DFT results

When tetrataenite (NiFe) is calculated with WC, the electronic DOS in a window of about ±0.2 eV centered on the Fermi energy is 0.633 states/eV per atom, the mean carrier speed at the Fermi energy is 4.585 10⁵ m/s, the degree of spin polarisation around EF is -27.00 % and the largest local spin magnetic moment μ_spin is 2.549 Bohr magnetons. Measurements on Fe0.5Ni0.5 (alloy, Fm-3m) find an ordered moment of 2.54 μB (single crystal, for Fe, 300 K, disordered, neutron scattering).

When the (100) surface plane of strontium silver nickel arsenide SrAgNiAs2 (I-4m2) (4.3 Å film) is calculated with DFT-r2SCAN (remark: doubtful), the electronic DOS in a window of about ±0.2 eV centered on the Fermi energy is 0.343 states/eV per atom.

When the (100) surface plane of tantalum vanadium carbide Ta5VC6 (C2/m) (13.2 Å film) is calculated with DFT-PBEsol, the electronic DOS in a window of about ±0.2 eV centered on the Fermi energy is 0.313 states/eV per atom.

When the (100) surface plane of intermetallic Ni2Cu5 (C2/m) (8.2 Å film) is calculated with DFT (LDA), the electronic DOS in a window of about ±0.2 eV centered on the Fermi energy is 0.691 states/eV per atom.